ZnRu$_{4}$V$_{3}$ (11-20) (space group R-3m), 10.5 Å film / DFT (r2SCAN) / specific surface energy: 2.66 J/m^2
VTi$_{3}$C$_{2}$N$_{2}$ (010) (space group C2/m), 4.5 Å film / hybrid DFT (HSE06) / workfunction: 3.68 eV
NiAs-type MgTe (space group P63/mmc), As substituting for Te, 1 in 24 / DFT (r2SCAN) / energy of substitution: 1.73 eV
Ba2Ga4PSe7 (space group P2), far pair / hybrid DFT (HSE06) / unit-cell parameter a: 6.313 Å / unit-cell parameter b: 23.05 Å / lattice parameter c: 6.471 Å / shortest P···P pair distance d$_{min}$: 6.564 Å
Pd6Sb2P (space group P31m), neutral Pd vacancy (12-fold site), 27-atom cell / OFR2 / density of states N(E) averaged over approximately E$_{F}$ ± 0.4 eV: 0.533 states/eV per atom
La2Pd3AuP4 (space group P-4m2), neutral P-on-Au antisite, 40-atom cell / rev-vdW-DF2 / density of states N(E) averaged over approximately E$_{F}$ ± 0.4 eV: 0.364 states/eV per atom
Zr$_{3}$GeO$_{8}$ (space group I-42m), Mo$_{Zr}$ (8-fold site), 1 in 6 / DFT (r2SCAN) / total magnetic moment per cell: 2 μ_B / largest on-site spin moment: 1.675 μ_B
Ni$_{4}$ScLa (space group F-43m), Zr$_{Sc}$, 1 in 4 / DFT-PBEsol / energy of substitution: 0.59 eV
Ba4Sb3 (space group I-43d), neutral Sb interstitial, 28-atom cell, Ba-rich / optB88-vdW (remark: doubtful: it includes the strain energy of another functional's geometry) / ΔE$_{f}$: 2.70 eV
SrNbO3 (space group Pnma), (001) surface, 11.3 Å film / hybrid DFT (HSE06) / workfunction: 2.71 eV
SnTa$_{2}$O$_{6}$ (110) (space group C2/m), 10.6 Å film / hybrid DFT (HSE06) / E$_{vac}$ − E$_{CBM}$: 4.00 eV
Mn3FeB2C2 (space group Pm) / r2SCAN+rVV10 / formation energy per atom: -0.06 eV atom⁻¹